Calculated properties

When Mg₄NiMn₃O₈ [C222, orthorhombic] is calculated with r2SCAN+U, the energy of formation is -2.4 eV/atom. We ran r2SCAN+U+rVV10 on CuCrF₇ [C2/m, monoclinic] and found that its volume is 12 Å³/atom. When BaFeGaO₄ [Cmc2₁, orthorhombic] is calculated with hybrid DFT (HSE06), the theoretical band gap is 4.7 eV. When Sr₃YScAs₄ [P4/nmm, tetragonal] is calculated with DFT (r2SCAN), the density is 4.58 g/cm³, the energy above competing phases is 339 meV/atom and the cohesive energy is 3.97 eV/atom. We ran DFT (r2SCAN) on TiFe₂Zn [Fm3̄m, cubic] and found that its density is 6.98 g/cm³, its energy above competing phases is 163 meV/atom, its cohesive energy is 3.90 eV/atom and its states at Fermi level is 0.72 per eV per atom. We ran r2SCANh on Be₁₉B₂C₉ [R3m, rhombohedral] and found that its theoretical band gap is 1.3 eV. When Na2CoAlO4 [P2/m] is calculated with the RPA on the volume (on PBEsol's orbitals), the volume by the RPA is 9.52 Å³ per atom. When K₅BaNb₆O₁₈ [Immm, orthorhombic] is calculated with DFT (r2SCAN), the net moment is 0.0 μB/atom.